Computed values

r2SCAN+rVV10 predicts that an unsupported (111) nanosheet comprising 3 cationic layers of orthorhombic Pca21-HfO$_{2}$ (polar c direction, relaxed lateral lattice parameters, as-cut area basis, both faces bare) (remark: not checked against measurements; includes the effect of the field from its faces' net charge) has a slab energy in excess of the bulk crystal divided by the total area of both surfaces of 1.603 J/m2 and an energy difference E − E$_{m}$ (m: bulk monoclinic P21/c phase) of 793.9 meV per cation.

HSE06 on r2SCAN+rVV10 geometries predicts that an unsupported (001) nanosheet comprising 6 cationic layers of orthorhombic Pca21-ZrO$_{2}$ (bulk polarization along c, 1×2 supercell, OH⁻ on the positive termination and H⁺ on the negative one, each at a coverage of 1 per 53 Å² cell) (remark: not checked against measurements; includes the effect of the field from its faces' net charge) has a surface excess energy per unit area relative to the parent crystal and gaseous H$_{2}$O at 0 K, averaged over both sides of 1.335 J/m2 and an excess energy over the bulk monoclinic (P21/c) polymorph and free H$_{2}$O molecules at 0 K of 433.5 meV per cation.